When the reaction O(surface) + 2 HF(g) → 2 F(surface) + H2O(g) on fluorinated anatase TiO2(001), with 4.7 terminal F per nm², after replacing 4.7 O per nm² by 2 F each (1.28 nm² cell) is calculated with HSE06//r²SCAN+rVV10 (remark: not checked against measurements; a rebuilt layer, which a real surface needn't reach), the integral reaction energy at this coverage, averaged from zero coverage is -1.16 eV and the average reaction energy from 3.1 per nm² to this coverage is -1.21 eV.